Computed values

formula & system & theory & remark & ¹⁷O quadrupole coupling C_Q (eQV_zz/h) [MHz] \\
\hline
InGaZnO4 in the amorphous phase & O atom (bonded to 3 In and 1 Zn; 3.08 Å from the defect) at an O vacancy (charge 0; the missing O was bonded to 2 In and 2 Zn; nearest metals In at 1.4 Å, Zn at 1.8 Å, In at 2.4 Å, Zn at 2.8 Å and In at 3.8 Å) & HSE06 on r2SCAN geometries & such values missed their lab check; a learned potential made the glass & -2.42 \\